First-principles data

- KCuO2 (space group Cmcm): GW (G₀W₀@r2SCAN) calculated bandgap energy 3.20 eV
- Pd4Au2Zn3 (space group C2/m), 197Au Mössbauer spectrum: r2SCAN Mössbauer quadrupole splitting of gold -0.22 mm/s, Au-site Vzz -1.99 ×10²¹ V/m², asymmetry parameter η of the Au EFG tensor 0.37
- Tb₃WO₆(BO₃) (space group P6₃, hexagonal), native W interstitial: r2SCAN with HSE06 band edges (remark: further charges may be stable; 4f levels left out) trap level Et − Ev (3+/2+) 3.44 eV, trap depth Ec − Et (3+/2+) 1.42 eV, trap level Et − Ev (2+/+) 4.04 eV, trap depth Ec − Et (2+/+) 0.82 eV, trap level Et − Ev (+/0) 4.37 eV, trap depth Ec − Et (+/0) 0.50 eV
- CoIr₅Ga₄ (space group P4/mmm, tetragonal): r2SCAN avg. Bader vol. (Co) 9.6 Å^3, avg. Bader vol. (Ir) 17.7 Å^3, avg. Bader vol. (Ga) 9.6 Å^3
- La₃Ir₂Pt₂Si₄ (space group Immm, orthorhombic), 193Ir Mössbauer spectrum: r2SCAN Mössbauer quadrupole splitting of iridium 0.37 mm/s, Ir-site Vzz 2.37 ×10²¹ V/m², asymmetry parameter η of the Ir EFG tensor 0.35
- Er on AlGaN2(10-10): r2SCAN γ_int -2.57 J m⁻²
- Bi₂MnSnO₆ (space group R3, rhombohedral): r2SCAN+U rms vibrational amplitude of bismuth along a single axis at T = 0 K 0.033 Å, rms vibrational amplitude of manganese along a single axis at T = 0 K 0.044 Å, rms vibrational amplitude of tin along a single axis at T = 0 K 0.032 Å, rms vibrational amplitude of oxygen along a single axis at T = 0 K 0.059 Å
- Sr3IrGe3 (space group Cmcm): r2SCAN Ir-site Vzz 17.7 ×10²¹ V/m², asymmetry parameter η of the Ir EFG tensor 0.71, Ir quadrupolar coupling magnitude 350 MHz, frequency of the uppermost Ir NQR line 189 MHz
- LaScIrO₆ (space group P3̄1c, trigonal): r2SCAN + SOC Ir orbital moment for magnetization along [103] -0.030 μB, O orbital moment for magnetization along [103] 0.011 μB, orbital moment μL of Ir for spins parallel to [1 0 −0.09] -0.024 μB, orbital moment μL of O for spins parallel to [1 0 −0.09] 0.011 μB
- Fe₄CoB₂P (space group I4/mcm, tetragonal): r2SCAN + SOC orbital moment μL of Fe for spins parallel to the c axis 0.048 μB, orbital moment μL of B for spins parallel to the c axis -0.001 μB, orbital moment μL of P for spins parallel to the c axis -0.003 μB, Fe orbital moment for magnetization along the a axis 0.040 μB
- TiAl₃ (101)/In (110) interface: r2SCAN+rVV10 (remark: the work of separation and contact potential missed their lab checks) work function of TiAl₃ minus that of In 0.15 eV
- SrCu₂O₄ (space group I4₁/a, tetragonal): GW (G₀W₀@r2SCAN) calculated bandgap energy 1.78 eV
- SrCuGe₂ (space group Cmcm, orthorhombic): r2SCAN shear modulus 35.3 GPa, E 90.1 GPa, Poisson's ratio ν 0.28, elastic anisotropy index Aᵁ 0.60, B/G 1.89, longitudinal wave velocity 4.37 km/s
- Sb2O5 (space group C2/c), holes: HSE06 + SOC Seebeck coefficient at 900 K and a carrier concentration of 1e+18 cm⁻³ 879 μV K⁻¹, Seebeck coefficient at 900 K and a carrier concentration of 1e+19 cm⁻³ 680 μV K⁻¹, Seebeck coefficient at 900 K and a carrier concentration of 1e+20 cm⁻³ 482 μV K⁻¹, Seebeck coefficient at 900 K and a carrier concentration of 1e+21 cm⁻³ 287 μV K⁻¹
- WO₃ (space group P2₁/c, monoclinic), Nb-on-W substitution, growth conditions giving the lowest defect formation energy: r2SCAN with HSE06 band edges defect formation enthalpy with the Fermi energy at midgap 1.14 eV
- CaAuZnAl₂ (space group Imm2, orthorhombic): r2SCAN Au quadrupolar coupling magnitude 139 MHz, frequency of the uppermost Au NQR line 73.1 MHz
- molybdenite (MoS₂) (space group P6₃/mmc, hexagonal), Nb–H defect pair (Nb_Mo–Hᵢ): HSE06 binding energy Eb (positive if bound) for Nb_Mo⁻ + Hᵢ⁺ ⇌ (Nb_Mo–Hᵢ)⁰ 0.51 eV
- Eu₃Al₂P₄ (space group C2/c, monoclinic): r2SCAN+U θCW 31 K
- CeScH₂Br₄ (space group P6̄m2, hexagonal): HSE06 calculated bandgap energy 3.23 eV
- CaMgTe₂ (space group R3̄m, rhombohedral), free carriers (electrons): HSE06 + SOC peak τ-scaled power factor σS²/τ at 300 K 14 ×10¹⁰ W/(m K² s), peak τ-scaled power factor σS²/τ at 600 K 48 ×10¹⁰ W/(m K² s), peak τ-scaled power factor σS²/τ at 900 K 87 ×10¹⁰ W/(m K² s)
- BaRhGe3 (space group I4mm): r2SCAN CIELAB b* -1
- hexagonal close-packed Pd: r2SCAN + SOC MAE/V -3.49 MJ/m³, MCA energy -0.33 meV per magnetic atom
- Cd₂ZnO₃ (space group Imm2, orthorhombic), Cl-on-O substitution, 2b position, fractional coordinates 0, 0.5, 0.72, optimal growth conditions for forming the defect: r2SCAN with HSE06 band edges (remark: further charges may be stable; Its formation energy is below zero at every Fermi level, so either the crystal takes up this defect in bulk, or a competing phase that would limit it isn't listed) defect formation enthalpy with the Fermi energy at midgap -0.93 eV
- Ba₄GdMn₃O₁₂ (space group R3̄m, rhombohedral): HSE06 calculated bandgap energy 0.28 eV
- MnNi₅S (space group P4/mmm, tetragonal): r2SCAN + SOC orbital moment μL of Mn for spins parallel to the c axis 0.014 μB, Mn orbital moment for magnetization along the a axis 0.015 μB
- Ba2CaUO6 (space group C2/m), U vacancy, in the growth that favours it most: r2SCAN with HSE06 band edges (remark: further charges may be stable) formation energy at the VBM for charge state +4 0.73 eV, formation energy at the VBM for charge state +3 1.13 eV, formation energy at the VBM for charge state +2 2.21 eV
- PtRh₅Te₁₂ (space group C2/m, monoclinic): r2SCAN+rVV10 Pt-site Vzz 4.61 ×10²¹ V/m², asymmetry parameter η of the Pt EFG tensor 0.03
- Mg₆AuGa₂ (space group P6̄2m, hexagonal), 197Au Mössbauer spectrum: r2SCAN Mössbauer quadrupole splitting of gold 1.66 mm/s, Au-site Vzz 15.7 ×10²¹ V/m², asymmetry parameter η of the Au EFG tensor 0.00
- Ti2Fe3Ge (space group R-3m): r2SCAN + SOC orbital moment μL of Ti for spins parallel to the c axis -0.020 μB, orbital moment μL of Fe for spins parallel to the c axis 0.047 μB, Ti orbital moment for magnetization along the a axis -0.027 μB, Fe orbital moment for magnetization along the a axis 0.051 μB
- Zr2CoPd (space group C2/m): r2SCAN + SOC Co orbital magnetic moment (spin quantization axis along b) 0.031 μB, Co orbital moment for magnetization along [101] 0.041 μB
- a-ScO₀.₉₁N₀.₃₉ gate dielectric on monolayer WSe₂: r2SCAN with hybrid band edges (remark: a learned potential made the glass; this method failed its lab check) hole barrier from WSe2 into ScO0.91N0.39 0.368 eV
- BaIr₂Si₂ (space group I4/mmm, tetragonal): r2SCAN Ir quadrupolar coupling magnitude 216 MHz, frequency of the uppermost Ir NQR line 108 MHz